Computed values

Q: What does r2SCAN+rVV10 give for the reaction B-O + NH3 → B-NH2 + H-O of one molecule with one B-O bond in borophosphosilicate glass with three B and two P to 14 Si (modelled as Si28B6P4O75) (at one 1.37 Å bond picked as typical, with the attacked B bonded to 3 O, and the leaving O to 1 B and 1 Si at an angle of 138° to the bond) (remark: the glass is a bond-switching model)?
A: The ZPE(pre-reaction complex) − ZPE(free molecule) − ZPE(empty glass) is 0.17 eV, the zero-point energy correction to the transition-state energy relative to the free gas and the empty glass is 0.01 eV and the zero-point energy correction to the reaction energy (relative to the free gas and the empty glass) is 0.10 eV.

Q: What does r2SCAN+rVV10 give for the reaction Si-N + H2 → Si-H + H-N of one molecule with one Si-N bond in SiN:H (amorphous, H content 20 at.%, model Si44N62H26) (attack at the Si of one SiN4 unit, 1.71 Å bond taken as typical, leaving N shared by 3 Si at 111° and 131° to this bond) (remark: the glass is a bond-switching model)?
A: The ZPE(pre-reaction complex) − ZPE(free molecule) − ZPE(empty glass) is 0.14 eV.

Q: What does r2SCAN+rVV10 give for the reaction Si-N + HBr → Si-Br + H-N of one molecule with one Si-N bond in hydrogenated amorphous silicon carbonitride (SiCN:H) with 39% H (modelled as Si36N22C28H54) (at one 1.77 Å bond picked as typical, with the attacked Si bonded to 3 N and 1 C, and the leaving N to 3 Si at angles of 118° and 122° to the bond) (remark: the glass is a bond-switching model; the molecule is no longer intact at the start)?
A: The ZPE(pre-reaction complex) − ZPE(free molecule) − ZPE(empty glass) is 0.16 eV.

Task: estimate the r2SCAN+rVV10 result for the reaction Si-N + HF → Si-F + H-N of one molecule with one Si-N bond in amorphous SiOCN (hydrogen content 11 at.%, cell composition Si40O40N18C10H14) (a single 1.72 Å bond taken as typical, Si under attack has 2 Si–O and 2 Si–N bonds, leaving N bridges 3 Si with angles of 122° and 127° to the attacked bond) (remark: the glass is a bond-switching model).
Answer: ZPE(pre-reaction complex) − ZPE(free molecule) − ZPE(empty glass) 0.08 eV